Simulation summary

Ge11Si (P1), neutral Si-on-Ge antisite (site 3 of 11), 36-atom cell, Si-rich | DFT-PBEsol | defect formation energy: 0.04 eV
zinc telluride (ZnTe), thin (10-10)-oriented layer, with a thickness of about 7 Å | DFT-PBEsol | E<sub>vac</sub> − E<sub>VBM</sub>: 5.22 eV